Q: What does DFT-r2SCAN give for the (010) surface of BaZnTe2O7 [Ama2]?
A: The γ_surf is 0.54 J m⁻².

Q: What does DFT-r2SCAN give for the (30-31) surface plane of CaCu5 intermetallic [P6/mmm, hexagonal]?
A: The γ_surf is 1.34 J m⁻².

Task: estimate the DFT-r2SCAN result for the (20-25) surface of Hf3O [R-3c].
Answer: γ_surf 2.30 J m⁻²

Q: What does DFT-r2SCAN give for the (111) surface plane of Ta2WOs intermetallic [Fm-3m, cubic]?
A: The γ_surf is 3.72 J m⁻².

Task: estimate the DFT-r2SCAN result for the (10-11) surface plane of CrCo3 intermetallic [P-6m2, hexagonal].
Answer: γ_surf 2.28 J m⁻²

Q: What does r2SCAN+U give for a SrNi2(PO4)2(-111) slab [P-1, triclinic]?
A: The γ_surf is 0.70 J m⁻².

Task: estimate the DFT-r2SCAN result for an ordered Hg0.2Cd0.8Te(121) slab [I-4, tetragonal].
Answer: γ_surf 0.33 J m⁻²

Task: estimate the DFT-r2SCAN result for the (11-20) surface plane of scandium phosphide Sc7P3 [P63mc, hexagonal].
Answer: γ_surf 1.41 J m⁻²

Task: estimate the DFT-r2SCAN result for an Au(NO2)(NO3)4(010) slab [P21/c, monoclinic].
Answer: γ_surf 0.12 J m⁻²

Task: estimate the DFT-r2SCAN result for the (11-4) surface plane of Mg7Pd2Ga2 intermetallic [C2/m, monoclinic].
Answer: γ_surf 0.80 J m⁻²

Q: What does DFT-r2SCAN give for the (51-2) surface plane of silver zinc gallium sulfide AgZnGaS3 [Cm, monoclinic]?
A: The γ_surf is 0.49 J m⁻².

Task: estimate the DFT-r2SCAN result for the (11-22) surface of 8H-ZnS [P63mc].
Answer: γ_surf 0.73 J m⁻²

Task: estimate the DFT-r2SCAN result for the (24-1) surface plane of scandium zirconium nitride Sc6Zr2N [C2/c, monoclinic].
Answer: γ_surf 1.40 J m⁻²

Task: estimate the r2SCAN+rVV10 result for the (110) surface plane of Sr5In2Bi6 intermetallic [Pbam, orthorhombic].
Answer: γ_surf 0.63 J m⁻²

Q: What does DFT-r2SCAN give for the (170) surface plane of zirconium copper germanide Zr2CuGe4 [Cmcm, orthorhombic]?
A: The γ_surf is 1.44 J m⁻².

Q: What does r2SCAN+rVV10 give for the (312) surface of Cs4O [I41/amd]?
A: The γ_surf is 0.08 J m⁻².

Q: What does DFT-r2SCAN give for the (130) surface of ZrMoO5 [C2/c]?
A: The γ_surf is 0.57 J m⁻².

Q: What does DFT-r2SCAN give for the (110) surface plane of magnesium titanium oxide Mg3Ti2O7 [Cmc21, orthorhombic]?
A: The γ_surf is 1.08 J m⁻².

Q: What does r2SCAN+rVV10 give for the (110) surface of VSbO5 [C2/c]?
A: The γ_surf is 0.82 J m⁻².

Q: What does DFT-r2SCAN give for the (110) surface plane of lithium aluminum sulfide LiAlS2 [Pna21, orthorhombic] (remark: may be polar)?
A: The γ_surf is 0.72 J m⁻².

Q: What does DFT-r2SCAN give for an Al5As3Se3(001) slab [Cm, monoclinic] (remark: may be polar)?
A: The γ_surf is 0.71 J m⁻².

Task: estimate the DFT-r2SCAN result for the (100) surface plane of manganese iron germanide Mn2FeGe [F-43m, cubic].
Answer: γ_surf 1.61 J m⁻²

Task: estimate the r2SCAN+rVV10 result for a CuGa3As2Te2(101) slab [C2, monoclinic].
Answer: γ_surf 0.61 J m⁻²

Q: What does DFT-PBEsol give for the (130) surface plane of LaIrIn2 intermetallic [Cmcm, orthorhombic]?
A: The γ_surf is 0.98 J m⁻².

Task: estimate the DFT-r2SCAN result for the (121) surface of HoTiFe8Co3 [Imm2].
Answer: γ_surf 2.30 J m⁻²

Q: What does DFT-r2SCAN give for the (30-31) surface plane of CaCu2Al3 intermetallic [P6/mmm, hexagonal]?
A: The γ_surf is 1.29 J m⁻².

Task: estimate the DFT-r2SCAN result for a Sc5AsSe5(20-1) slab [C2/m, monoclinic].
Answer: γ_surf 0.58 J m⁻²

Task: estimate the r2SCAN+rVV10 result for the (021) surface of BaMnS2 [Pnma].
Answer: γ_surf 0.80 J m⁻²

Task: estimate the DFT-r2SCAN result for a Magnéli phase V4O7(120) slab.
Answer: γ_surf 1.12 J m⁻²

Task: estimate the DFT-r2SCAN result for a Nb5Ge3B(11-22) slab [P63/mcm, hexagonal].
Answer: γ_surf 2.15 J m⁻²

Q: What does r2SCAN+rVV10 give for a GeSb2Te4(0001) slab [R-3m, rhombohedral]?
A: The γ_surf is 0.16 J m⁻².

Task: estimate the DFT-r2SCAN result for the (111) surface plane of zirconium cadmium oxide Zr3CdO [Pm-3m, cubic].
Answer: γ_surf 1.51 J m⁻²